Within HSE06 hybrid DFT, the vacancy–C complex (V$_\text{Ge}$–C$_\text{Ge}$) in diamond-cubic germanium (at the measured lattice, charge -3, spin 1/2, about Cs symmetry, nucleus: Ge with 4 Ge at 2.45 to 2.49 Å, 3.54 Å from the atom with the most spin, mean of 2 alike) (remark: the isotropic part lacks core polarization) is found to have a principal HFCC A(⁷³Ge), smallest in magnitude of -12.8 MHz, an intermediate-magnitude principal value of the ⁷³Ge hyperfine tensor of -13.1 MHz and a principal component of A(⁷³Ge) with the largest absolute value of -21.4 MHz.